First-principles data

(132̄)-oriented Zr₆Cs₄SbTe₁₁ surface (space group Pm, monoclinic) by r²SCAN → surface energy 0.23 J/m2
(001)-oriented Be₄AcCsN₄ surface (space group P4/nbm, tetragonal), alternative termination by r2SCAN+rVV10 (remark: may be polar) → surface energy 0.95 J/m2
(001)-oriented Ir₃Ru₃Cs₂P₅ surface (space group I4̄m2, tetragonal) by r2SCAN+rVV10 → surface energy 0.53 J/m2
CaZnSe2 (space group P-4m2), (112) surface by r2SCAN+rVV10 (remark: perhaps lowered by a distortion) → surface energy 0.16 J/m2
(211)-oriented Rh₂PaLi surface (space group Fm3̄m, cubic) by r²SCAN → surface energy 1.18 J/m2
(0001)-oriented TiHf₂SeS₅ surface (space group R3̄m, rhombohedral) by r²SCAN → surface energy 0.04 J/m2
(110)-oriented Hf₂Sm₂O₇ surface (space group Fd3̄m, cubic) by r²SCAN → surface energy 1.50 J/m2
(111)-oriented Th₈S₇ surface (space group Fm3̄m, cubic) by PBE → surface energy 1.24 J/m2
(112̄0)-oriented OsTh₂ surface (space group P6/mmm, hexagonal) by r2SCAN+rVV10 → surface energy 0.96 J/m2
(100)-oriented YLa₃ surface (space group Pm3̄m, cubic) by PBE → surface energy 0.79 J/m2
(112̄0)-oriented AlLaF₆ surface (space group R3̄, rhombohedral) by r2SCAN+rVV10 → surface energy 0.59 J/m2
(101)-oriented CuPt₂ surface (space group I4/mmm, tetragonal) by PBE → surface energy 1.72 J/m2